Calculated properties

BaAc2O4 [P63/mmc] was studied in PBE-1/2, where its excess of the least direct gap over the band gap in PBE-1/2 equals 0.28 eV.